Calculated properties

We ran DFT-PBEsol on a (010)-oriented film of gold monoselenide (~8 Å thick, outermost Au replaced by Ag) and found that its electron affinity χ is 4.36 eV.

When Y$_3$FeCu (P6$_3$/m, No. 176) is calculated with DFT-PBEsol, the average DOS within approximately ±0.4 eV of the Fermi level is 1.095 states/eV per atom, the spin polarization P close to the Fermi level is -11.85 %, the largest on-site spin moment is 0.883 μ_B and the excess enthalpy over a mechanical mixture of P63/m Y$_3$Cu$_2$ and P63/m Y$_3$Fe$_2$ is 31.03 meV/atom.

We ran DFT-PBEsol on a neutral C interstitial in Co (Fm-3m) (27-atom cell) and found that its average DOS within approximately ±0.4 eV of the Fermi level is 1.113 states/eV per atom, its spin polarization P close to the Fermi level is -53.08 %, its total spin magnetic moment of the cell is 40.14 μ_B and its largest on-site spin moment is 1.741 μ_B.

When P substituting for C in Hf2TiCN2 (P3m1) (1 in 4) is calculated with DFT-PBE, the average DOS within approximately ±0.4 eV of the Fermi level is 0.292 states/eV per atom.

We ran DFT-PBEsol on a neutral missing O atom (site 3 of 4) in WGe$_2$SiO$_8$ (Cmm2, No. 35) (calculated in a cell of 24 atoms) and found that its average DOS within approximately ±0.4 eV of the Fermi level is 0.234 states/eV per atom.

We ran PBE0 on neutral antisite Se on the Te sublattice (Se_Te) in CdZn₃SeSTe₂ (Cm) (32-atom cell) and found that its calculated largest eigenvalue gap in the neighborhood of the Fermi level is 2.187 eV and its calculated E$_{LUMO}$ − E$_{HOMO}$ is 2.187 eV.

When the (010) surface of SnGeSi4 (Imm2) (6.0 Å film, hydrogen-capped) is calculated with DFT-PBEsol, the excess energy per unit surface area vs. the bulk and free H$_2$ molecules is 0.224 J m⁻².

We ran DFT-PBEsol on the (110) surface of CSi2 (Imma) (11.3 Å film) and found that its average nearest-neighbor distance is 1.798 Å, its slab thickness between the outermost nuclei is 10.98 Å and its minimum distance between any two atoms is 1.503 Å.